Simulation summary

Crystal; Space group; System; Method; Result
PtTi7; Fm-3m; -; r²SCAN; "density 6.575 g/cm3; average nearest-neighbour interatomic distance 2.871 angstrom; unit-cell parameter a 8.121 angstrom; average distance from the Pt site to its 12 nearest neighbors 2.871 angstrom"
C32H34N2O2Te2; P-1; -; r2SCAN+D3(BJ); "density 1.831 g/cm3; average nearest-neighbour interatomic distance 1.174 angstrom; cell length b 8.400 angstrom; average distance from the Te site to its 2 nearest neighbors 2.074 angstrom"
V4Re5 intermetallic; I4/mmm; -; r²SCAN; "density 15.00 g/cm3; average nearest-neighbour interatomic distance 2.604 angstrom; unit-cell parameter a 9.112 angstrom; c lattice constant 3.026 angstrom; average distance from the Re site to its first coordination shell 2.789 angstrom"
CrIr intermetallic; P4/mmm; -; GGA-PBEsol; "density 15.87 g/cm3; average nearest-neighbour interatomic distance 2.614 angstrom; unit-cell parameter a 2.645 angstrom; c lattice constant 3.653 angstrom; average distance from the Ir site to its 12 nearest neighbors 2.624 angstrom"
Cr2AlInSe6; Cm; spins alternating (001) planes; r2SCAN+rVV10; "density 5.163 g/cm3; average nearest-neighbour interatomic distance 2.482 angstrom"
Mg3V2S8 (magnesium vanadium sulfide); R-3m; -; HSE06; "density 2.564 g/cm3; average nearest-neighbour interatomic distance 2.201 angstrom; unit-cell parameter a 6.965 angstrom; c lattice constant 19.94 angstrom; average distance from the S site to its first coordination shell 2.131 angstrom"
selenium disulphide (SeS2); R-3m; -; r2SCAN+D3(BJ); "density 3.720 g/cm3; average nearest-neighbour interatomic distance 2.511 angstrom; unit-cell parameter a 3.533 angstrom; c lattice constant 17.72 angstrom; average distance from the Se site to its 6 nearest neighbors 2.511 angstrom"
Hf2TaPtS8 (hafnium tantalum platinum sulfide); P3m1; -; r2SCAN+rVV10; "density 6.588 g/cm3; average nearest-neighbour interatomic distance 2.484 angstrom; unit-cell parameter a 3.542 angstrom; c lattice constant 22.95 angstrom; average distance from the Pt site to its 6 nearest neighbors 2.388 angstrom"